Crystal & Case & Theory & Remark & Result \\
\hline
adsorbate-free Ru(0001) & O atom (bonded to C and Hf, and to Ru of the surface; one of 3 alike) of intact adsorbed Hf(OEt)4, coverage 0.63 per nm² & PBEsol ΔSCF on r2SCAN+rVV10 geometries & its lab check passed, but had no case like this & O 1s core-level binding energy (CLBE, Fermi-level reference, aligned to one measured peak) 531.13 eV \\
a-InGaZnO4 functionalized with OH at 6.9 groups/nm² & O atom (in C4H13N2OSn; bonded to H and Sn; donating an H bond to O) of the adsorbed product of the step O-Sn(NMe2)3* + H2O → O-Sn(NMe2)2(OH)* + HNMe2 (earlier: Sn(NMe2)4 binds at O-H and loses NMe2 as HNMe2), coverage 0.86 per nm² & PBEsol ΔSCF on r2SCAN+rVV10 geometries & its lab check passed, but had no case like this; one small patch, and a learned potential made the glass; the surface is metastable, as it has a lower form; the product may have lower forms & O 1s core-level binding energy (CLBE, from the surface's pre-adsorption vacuum level, aligned to one measured peak) 535.35 eV; O 1s binding energy shift relative to the substrate peak 0.71 eV \\
β-Si3N4(0001) surface with 6.0 F and 6.0 NH per nm² & O atom (bonded to C and Hf; accepting an H bond from N; one of 4 alike) of intact adsorbed Hf(OMe)4, coverage 0.67 per nm² & HSE06 ΔSCF on r2SCAN+rVV10 geometries & its lab check passed, but had no case like this; at best metastable, as a reacted form is lower & O 1s core-level binding energy (CLBE, from the surface's pre-adsorption vacuum level, aligned to one measured peak) 536.30 eV \\
(-111)-oriented monoclinic HfO2 with a hydroxylated surface holding 2.3 terminal OH, 2.3 bridged OH and 2.3 H2O per square nanometre & O atom (in C9H21O3Ti; bonded to C and Ti; one of 2 alike) of the adsorbed product of the step O-H* + Ti(OiPr)4 → O-Ti(OiPr)3* + iPrOH, coverage 0.76 per nm² & PBEsol ΔSCF on r2SCAN+rVV10 geometries & its lab check passed, but had no case like this; the product may have lower forms & O 1s core-level binding energy (CLBE, from the surface's pre-adsorption vacuum level, aligned to one measured peak) 535.88 eV; O 1s binding energy shift relative to the substrate peak 0.99 eV \\
hydroxylated anatase TiO2(001) slab with 4.7 terminally bound OH per nm² of surface & surface O atom (bonded to Ti; accepting an H bond from O; 0.4 Å below the adsorbate-free surface's top heavy atom) beside reacted Ti(NMe2)4 (turned into C8H25N4Ti (with H from the slab, on O)), coverage 0.78 per nm² & PBEsol ΔSCF on r2SCAN+rVV10 geometries & its lab check passed, but had no case like this; the real surface's full reconstruction is left out; other products may be lower & O 1s core-level binding energy (CLBE, from the surface's pre-adsorption vacuum level, aligned to one measured peak) 535.14 eV; O 1s binding energy shift relative to the substrate peak -0.55 eV \\
TiN(111), with a full layer of NH in the places of the next N & O atom (bonded to C, and to Ti of the surface; accepting an H bond from O) of intact adsorbed hexafluoroacetylacetone (enol), coverage 1.08 per nm² & r2SCAN ΔSCF on r2SCAN+rVV10 geometries & its lab check passed, but had no case like this; an idealized termination; a bond of the surface opens & O 1s core-level binding energy (CLBE, Fermi-level reference, aligned to one measured peak) 531.62 eV \\
clean h-La2O3(0001) surface & surface O atom (bonded to 4 La; 1.0 Å below the adsorbate-free surface's top heavy atom) beside reacted acetylacetone (enol) (split into C5H7O2 (on La) and H (on O)), coverage 0.83 per nm² & r2SCAN ΔSCF on r2SCAN+rVV10 geometries & its lab check passed, but had no case like this; other products may be lower; a little less sure, as it converged slowly & O 1s core-level binding energy (CLBE, from the surface's pre-adsorption vacuum level, aligned to one measured peak) 533.00 eV \\
W(110)–monoclinic HfO2(010)–W(110) junction with O added at an areal density of 5.6 nm⁻² & O atom (bonded to 2 W at 2.08 to 2.23 Å, 1 Hf at 2.17 Å and 1 La at 2.79 Å; bonded to the added La; 1.7 Å into the monoclinic HfO2(010) from the electrode's outer plane) at La on Hf's site (2.7 Å into the monoclinic HfO2(010) from the electrode's outer plane) in a stack & LAK ΔSCF on r2SCAN geometries & atoms' shifts narrowly missed their lab check; one small model of the interface; includes a wider rearrangement of the stack; atoms move off their sites; the oxide's binding energies are probably too high & O 1s XPS peak position in binding energy (EF = 0, calibrated to one measured peak) 530.24 eV \\